Simulation summary

Compound & System & Method & Remark & Result \\
\hline
P substituting for one Ti atom at a depth of 0.8 Å in Si/Ti-terminated TiSi(210) & axes b < c < a, P relaxes off the site & rev-vdW-DF2 & this method missed its lab check on pure metals & P-on-Ti defect formation energy E$_f$ (chemical potentials: gas-phase PH$_3$ − 3/2 H$_2$ for P, elemental solid for Ti) 2.12 eV; solute segregation energy (zero at the corresponding site 5.1 Å deep, negative where this site is more stable) -1.05 eV \\
Ag_Ti in a-Ti$_{42}$Si$_8$N$_{50}$ & site-averaged & PBEsol on r2SCAN geometries & not checked against measurements; a learned potential made the glass & ΔE$_{sub}$, reference: bulk Ag, bulk Ti 3.79 eV \\
Ta in place of one Si atom 1.9 Å below the Si-terminated TaSi2(10-12) surface & - & BEEF-vdW on rescaled rev-vdW-DF2 geometries & the same calculation in rev-vdW-DF2 missed its lab check on pure metals & energy to replace one silicon atom with tantalum using the elemental solids as reservoirs 1.77 eV; solute segregation energy (zero at the corresponding site 4.2 Å deep, negative where this site is more stable) -0.07 eV \\
one In atom replacing one Si atom 2.7 Å under the Si-terminated (011) face of IrSi & indices refer to a cell with b < a < c & rev-vdW-DF2 & this method missed its lab check on pure metals & In-on-Si defect formation energy E$_f$ (chemical potentials: gas-phase InH$_3$ − 3/2 H$_2$ for In, elemental solid for Si) -0.24 eV \\
Hf substituting for one Co atom at a depth of 2.1 Å in Al/Co-terminated CoAl(110) & - & rev-vdW-DF2 & this method missed its lab check on pure metals & formation energy of substitutional Hf on the Co site, referenced to solid Hf and ferromagnetic solid Co 1.09 eV; solute segregation energy (zero at the corresponding site 4.1 Å deep, negative where this site is more stable) -1.52 eV \\
Ir substituting for one Ni atom at a depth of 1.7 Å in Ni/Si-terminated NiSi(111) & indices refer to a cell with b < a < c & BEEF-vdW on rescaled rev-vdW-DF2 geometries & the same calculation in rev-vdW-DF2 missed its lab check on pure metals & formation energy of substitutional Ir on the Ni site, referenced to solid Ir and ferromagnetic solid Ni -0.42 eV; solute segregation energy (zero at the corresponding site 4.0 Å deep, negative where this site is more stable) -0.08 eV \\
Sn substituting for one Al atom at a depth of 2.2 Å in Al/Rh-terminated RhAl(110) & - & rev-vdW-DF2 & this method missed its lab check on pure metals & E$_{sub}$ (Sn replacing Al, solid α-Sn and solid Al references) 1.85 eV; solute segregation energy (zero at the corresponding site 4.3 Å deep, negative where this site is more stable) -0.27 eV \\
Ru in place of one Si atom 4.5 Å below the Si-terminated hexagonal MoSi2(10-11) surface & - & BEEF-vdW on rescaled rev-vdW-DF2 geometries & the same calculation in rev-vdW-DF2 missed its lab check on pure metals & energy to replace one silicon atom with ruthenium using the elemental solids as reservoirs 2.11 eV \\
one Mo atom in Al(111) (substitutional site, top surface layer) & - & r2SCAN+rVV10 on rescaled rev-vdW-DF2 geometries & the same calculation in rev-vdW-DF2 missed its lab check on pure metals & energy to replace one aluminum atom with molybdenum using the elemental solids as reservoirs -0.24 eV; solute segregation energy (zero at the corresponding site 4.7 Å deep, negative where this site is more stable) 0.76 eV \\
one Al atom filling a single Co vacancy 0.7 Å beneath the Si-terminated (111) facet of CoSi$_2$ & Al displaced from the lattice site after relaxation & BEEF-vdW on rescaled rev-vdW-DF2 geometries & the same calculation in rev-vdW-DF2 missed its lab check on pure metals; the thin clean slab is slightly more stable with its upper planes slid & formation energy of substitutional Al on the Co site, referenced to solid Al and ferromagnetic solid Co 1.12 eV; solute segregation energy (zero at the corresponding site 3.8 Å deep, negative where this site is more stable) -1.21 eV \\
B on Ru's site in amorphous Ru50Ta50 & mean over sites & DFT-r2SCAN & not checked against measurements; a learned potential made the glass; only 2 sites gave a value & ΔE$_{sub}$, reference: bulk B, bulk Ru 0.28 eV \\
Si_Mo in Mo(100) (site depth 3.0 Å) & - & r2SCAN+rVV10 on rescaled rev-vdW-DF2 geometries & the same calculation in rev-vdW-DF2 missed its lab check on pure metals & energy to replace one molybdenum atom with silicon using the elemental solids as reservoirs -0.61 eV; solute segregation energy (zero at the corresponding site 4.6 Å deep, negative where this site is more stable) -0.50 eV \\
Hf in place of one Ni atom 2.1 Å below the Al/Ni-terminated NiAl(110) surface & - & RPBE on rescaled rev-vdW-DF2 geometries & the same calculation in rev-vdW-DF2 missed its lab check on pure metals & formation energy of substitutional Hf on the Ni site, referenced to solid Hf and ferromagnetic solid Ni 1.89 eV; solute segregation energy (zero at the corresponding site 4.2 Å deep, negative where this site is more stable) -0.45 eV \\
one In atom in Ta(110) (substitutional site, top surface layer) & - & BEEF-vdW on rescaled rev-vdW-DF2 geometries & the same calculation in rev-vdW-DF2 missed its lab check on pure metals & In-on-Ta defect formation energy E$_f$ (chemical potentials: gas-phase InH$_3$ − 3/2 H$_2$ for In, elemental solid for Ta) -2.83 eV; solute segregation energy (zero at the corresponding site 4.6 Å deep, negative where this site is more stable) -1.18 eV \\
B_Ta in a-Ta$_{50}$Si$_{20}$N$_{30}$ & site-averaged & RPBE on r2SCAN geometries & not checked against measurements; a learned potential made the glass & ΔE$_{sub}$, reference: bulk B, bulk Ta 1.74 eV \\
Mo_Ti in a-Ti$_{38}$B$_{25}$N$_{37}$ & site-averaged & DFT-r2SCAN & not checked against measurements; a learned potential made the glass & ΔE$_{sub}$, reference: bulk Mo, bulk Ti 2.20 eV \\